First-principles data

* K₂Cd₃BH₄ [P3, No. 143]: r²SCAN+rVV10, for the best-conducting or the mean polarisation photon energy for an interband contribution of 1 to the imaginary permittivity (light polarized along the best-conducting direction or polarization-averaged) 1.24 eV, lowest plasmon energy (best-conducting or mean polarization) 1.30 eV
* Lu2NCl2 [P-3m1]: r²SCAN+rVV10, for the best-conducting or the mean polarisation photon energy for an interband contribution of 1 to the imaginary permittivity (light polarized along the best-conducting direction or polarization-averaged) 1.40 eV, lowest plasmon energy (best-conducting or mean polarization) 2.15 eV
* SrCuP [P6₃/mmc, No. 194]: r²SCAN+rVV10, for the best-conducting or the mean polarisation photon energy for an interband contribution of 1 to the imaginary permittivity (light polarized along the best-conducting direction or polarization-averaged) 1.69 eV
* TaNBr [Pmmn, No. 59]: r²SCAN+rVV10, for the best-conducting or the mean polarisation photon energy for an interband contribution of 1 to the imaginary permittivity (light polarized along the best-conducting direction or polarization-averaged) 0.43 eV, lowest plasmon energy (best-conducting or mean polarization) 2.82 eV
* ZnB2N2 [P-3m1]: r²SCAN+rVV10, for the best-conducting or the mean polarisation photon energy for an interband contribution of 1 to the imaginary permittivity (light polarized along the best-conducting direction or polarization-averaged) 0.37 eV, lowest plasmon energy (best-conducting or mean polarization) 1.81 eV
* YTeSe [Immm, No. 71]: r²SCAN+rVV10, for the best-conducting or the mean polarisation photon energy for an interband contribution of 1 to the imaginary permittivity (light polarized along the best-conducting direction or polarization-averaged) 0.37 eV, lowest plasmon energy (best-conducting or mean polarization) 2.49 eV
* KSe [P6₃/m, No. 176]: r²SCAN, for the best-conducting or the mean polarisation photon energy for an interband contribution of 1 to the imaginary permittivity (light polarized along the best-conducting direction or polarization-averaged) 3.48 eV, lowest plasmon energy (best-conducting or mean polarization) 1.73 eV
* KHfS₂ [R3̄m, No. 166]: r²SCAN+rVV10, for the best-conducting or the mean polarisation photon energy for an interband contribution of 1 to the imaginary permittivity (light polarized along the best-conducting direction or polarization-averaged) 2.77 eV, lowest plasmon energy (best-conducting or mean polarization) 1.91 eV
* Hg₄TaCl₆ [C2/m, No. 12]: r²SCAN+rVV10, for the best-conducting or the mean polarisation photon energy for an interband contribution of 1 to the imaginary permittivity (light polarized along the best-conducting direction or polarization-averaged) 1.11 eV, lowest plasmon energy (best-conducting or mean polarization) 2.84 eV
* 1T-TaS₂ [P3̄m1, No. 164], wavelength: 1550, thickness: 10: r²SCAN, for the best-conducting or the mean polarisation photon energy for an interband contribution of 1 to the imaginary permittivity (light polarized along the best-conducting direction or polarization-averaged) 0.68 eV
* PbW2O2Cl6 [Immm]: r²SCAN+rVV10, for the best-conducting or the mean polarisation photon energy for an interband contribution of 1 to the imaginary permittivity (light polarized along the best-conducting direction or polarization-averaged) 0.31 eV, lowest plasmon energy (best-conducting or mean polarization) 2.22 eV
* ZrBrCl₂ [Cmcm, No. 63]: r²SCAN, for the best-conducting or the mean polarisation photon energy for an interband contribution of 1 to the imaginary permittivity (light polarized along the best-conducting direction or polarization-averaged) 0.41 eV, lowest plasmon energy (best-conducting or mean polarization) 2.21 eV
* RbMo₃S₃ [P6₃/m, No. 176]: r²SCAN, for the best-conducting or the mean polarisation photon energy for an interband contribution of 1 to the imaginary permittivity (light polarized along the best-conducting direction or polarization-averaged) 2.11 eV, lowest plasmon energy (best-conducting or mean polarization) 0.85 eV
* KTe [Cmcm, No. 63]: r²SCAN+rVV10, for the best-conducting or the mean polarisation photon energy for an interband contribution of 1 to the imaginary permittivity (light polarized along the best-conducting direction or polarization-averaged) 2.14 eV, lowest plasmon energy (best-conducting or mean polarization) 1.42 eV
* Na5O2 [R-3m]: r²SCAN+rVV10, for the best-conducting or the mean polarisation photon energy for an interband contribution of 1 to the imaginary permittivity (light polarized along the best-conducting direction or polarization-averaged) 1.58 eV, lowest plasmon energy (best-conducting or mean polarization) 1.44 eV
* Li₄H₃ [P3̄m1, No. 164]: r²SCAN, for the best-conducting or the mean polarisation photon energy for an interband contribution of 1 to the imaginary permittivity (light polarized along the best-conducting direction or polarization-averaged) 4.66 eV, lowest plasmon energy (best-conducting or mean polarization) 2.08 eV